DFT results

- HfB2 in P6/mmm, dissolved Co, rich limits set by the pure elements or spontaneous vacancies, ignoring other compounds: r²SCAN (remark: this method missed its lab check; may not be converged with the cell's size; this route is in doubt) equilibrium Ea for Hf-vacancy-assisted diffusion from the ground-state site, Hf-rich 12.62 eV, equilibrium Ea for Hf-vacancy-assisted diffusion from the ground-state site, B-rich 6.19 eV